DFT results

Calculations on BeCdSeTe (Pmm2) with PET-OMAD-S (machine-learned potential) yield an isotropic shear modulus μ (Hill approximation) of 24.03 GPa, a Young's modulus E in the Hill approximation of 62.94 GPa, a Poisson's ratio (Hill) of 0.310, a polycrystalline longitudinal sound velocity of 3.981 km s⁻¹, a transverse acoustic velocity vT in polycrystalline form of 2.091 km s⁻¹ and an elastic Debye temperature θD of 238.8 K.
With r²SCAN, we obtain for TiCuAl (F-43m) an isotropic shear modulus μ (Hill approximation) of 62.59 GPa, a Young's modulus E in the Hill approximation of 159.8 GPa, an elastic stiffness c11 of 198.7 GPa, an elastic stiffness c12 of 79.40 GPa, an elastic stiffness c44 of 64.62 GPa and a Poisson's ratio (Hill) of 0.277.
With MACE-MPA-0 (machine-learned potential), we obtain for HfZrTi2N4 (P4/mmm) an isotropic shear modulus μ (Hill approximation) of 130.3 GPa, a Young's modulus E in the Hill approximation of 334.8 GPa, an elastic stiffness c11 of 433.9 GPa, an elastic stiffness c12 of 206.7 GPa, an elastic stiffness c13 of 140.9 GPa and an elastic stiffness c33 of 489.4 GPa.
Calculations on HfRuNiSi2 (I-4m2) with PET-OMat-S (machine-learned potential) yield an isotropic shear modulus μ (Hill approximation) of 81.24 GPa, a Young's modulus E in the Hill approximation of 212.8 GPa, an elastic stiffness c11 of 261.1 GPa, an elastic stiffness c12 of 153.8 GPa, an elastic stiffness c13 of 132.2 GPa and an elastic stiffness c33 of 322.4 GPa.